| compound | space group | system | lab value | functional | remark | result |
|---|---|---|---|---|---|---|
| Ti3Pd2Al2 | R-3m | - | - | LDA | - | DOS within ~0.4 eV of EF 1.075 states/eV per atom; spin polarization near the Fermi level 3.93 %; largest atomic spin magnetic moment 0.744 Bohr magnetons |
| lithium iridium fluoride LiIrF6 | R-3 | - | - | GGA-PBEsol | - | DOS within ~0.4 eV of EF 0.518 states/eV per atom; spin polarization near the Fermi level -90.82 %; largest atomic spin magnetic moment 0.983 Bohr magnetons |
| Y2Pt3PdGa2 intermetallic | P3m1 | neutral point defect Ga_{i}, vs. pure elements, 32 atoms/cell | - | GGA-PBEsol | - | ΔEf -0.10 eV |
| lithium indium diselenide (10-10) | R-3m | d_slab = 5.6 Å | - | GGA-PBEsol | - | mean nearest-neighbor separation 2.576 Å; film thickness t from the outermost nuclear positions 5.566 Å; smallest interatomic separation 2.418 Å |
| Mg3Cd3Se2Te4 | P3m1 | Na substituting for Mg (site 2 of 3), 1 in 9 | - | GGA-PBEsol | - | calculated largest energy gap near the Fermi level 1.008 eV; calculated occupied-unoccupied gap 0.000 eV |
| URhAl intermetallic | P-62m | - | ordered moment 0.94 μB (ZrNiAl type, for U, polarized neutron diffraction) | LDA | - | DOS within ~0.4 eV of EF 1.841 states/eV per atom; spin polarization near the Fermi level 47.20 %; largest atomic spin magnetic moment 1.424 Bohr magnetons |
| Cu2HgGeS3Te | Cm | - | - | PET-MAD-S 1.6 (machine-learned potential) | - | lowest optical phonon frequency at Γ (imaginary shown as negative) 36.94 cm-1 |
| nickel germanide Ni3Ge2 | R-3m | (0001) facet, d_slab = 12.2 Å | - | r²SCAN | - | surface formation energy 1.44 J/m2 |
| ordered Mg0.5Zn0.5S0.5Se0.5 | Cm | point defect Cu_{Zn} (site 1 of 3), 1 of 9 replaced | - | r²SCAN | - | net spin magnetic moment per cell 1 Bohr magnetons; largest atomic spin magnetic moment 0.357 Bohr magnetons |
| InAlGa3BP6 | Cm | - | - | HSE | - | mass density 3.861 g/cc; mean nearest-neighbor separation 2.246 Å; a-axis length 19.88 Å; unit-cell edge length b 3.799 Å; length of lattice vector c 6.610 Å; cell angle beta (conventional cell) 109.3 degrees |
| Al10Ge2O19 | Cmc21 | point defect P_{O} (site 15 of 15), 1 of 38 replaced | - | GGA-PBEsol | doubtful: two programs disagree under PBEsol | net spin magnetic moment per cell 0.500 Bohr magnetons |
| RhPt2Sn4 intermetallic | R-3m | (10-11) facet, d_slab = 7.2 Å | - | PET-OMAD-S (machine-learned potential) | - | surface formation energy 0.83 J/m2 |
| Zr10Mo10B2C13 | P1 | distant dopant pair | - | r²SCAN | - | DOS within ~0.4 eV of EF 0.434 states/eV per atom |
| NbAu2Ag intermetallic | R3m | (11-20) facet, d_slab = 5.8 Å | - | MACE-MPA-0 (machine-learned potential) | - | surface formation energy 1.12 J/m2 |
| BeHg3Te2S2 | Cmm2 | - | - | r²SCAN | - | calculated Eg 0.35 eV |
| HfCo4Ag | F-43m | Pb substituting for Ag, 1 in 4 | - | HSE | - | DOS within ~0.4 eV of EF 0.391 states/eV per atom; spin polarization near the Fermi level -20.23 %; net spin magnetic moment per cell 28.77 Bohr magnetons; largest atomic spin magnetic moment 2.083 Bohr magnetons |